Calculated properties

With PBEsol, we obtain for the (010) surface plane of ordered Zr$_{0.5}$Ti$_{1.5}$N (Amm2, #38) (10.4 Å thick layer) a work function of 3.62 eV.
With rVV10, we obtain for an atomically thin sheet of CaI$_{2}$ (R$\bar{3}$m, #166) (2-layer-thick film) an electron affinity χ of 3.13 eV.
Calculations on a neutral vacancy on the Zr sublattice (V$_\text{Zr}$) (next to 3 C and 3 N) in Zr$_{8}$C$_{3}$N$_{4}$ (C2/m, #12) (30-atom cell, chemical potentials of the pure elements) with PBEsol yield a formation energy of 6.89 eV.
With r2SCAN+D3(BJ)-ATM, we obtain for an atomically thin sheet of Al$_{3}$B$_{5}$N$_{5}$P$_{3}$ (Cm, #8) (2-layer-thick film) a hole effective mass m$_{h}$* harmonically averaged over directions of 0.308 m0.
With SOGGA, we obtain for the (100) surface plane of Y$_{3}$Pt (Pnma, #62) (3.5 Å thick layer) a work function of 2.68 eV.
With LDA, we obtain for an atomically thin sheet of TaMo$_{3}$Se$_{8}$ (Pm, #6) (2-layer-thick film) a DOS within ~0.2 eV of E$_{F}$ of 0.355 states/eV per atom.
Calculations on a Lu substitutional on Sr (Lu$_\text{Sr}$) in Sr$_{2}$CaMoO$_{6}$ (P2$_{1}$/c, #14) (1 in every 8 substituted) with r2SCAN+D3(BJ)-ATM yield a net magnetic moment of the simulation cell (spin only) of 0.999 μB and a maximum spin magnetic moment on a single atom of 0.229 μB.
With LDA, we obtain for the (110) surface of CoNi5 (P4/mmm) (6.9 Å film) a work function of 5.22 eV.
Calculations on the (100) surface plane of NbAuAl (I4mm, #107) (8.9 Å thick layer) with PBEsol yield a surface energy per unit area of 2.01 J m⁻².
Calculations on CoPd$_{2}$Ni$_{5}$ (R3m, #160) with EAM (force field) yield a bulk modulus B of 156 GPa.
Calculations on the (11$\bar{2}$0) surface plane of BaCuBi (P$\bar{6}$m2, #187) (11.6 Å thick layer) with PBEsol (remark: doubtful) yield a work function of 3.31 eV.
With HSE06, we obtain for a Cl substitutional on F (Cl$_\text{F}$) in Rb$_{2}$ZrF$_{6}$ (P$\bar{3}$m1, #164) (1 in every 18 substituted) an a of 6.335 Å, a c-axis lattice parameter of 5.025 Å, an average nearest-neighbor distance at the doped site of 2.526 Å and a change in cell volume per atom of 6.166 %.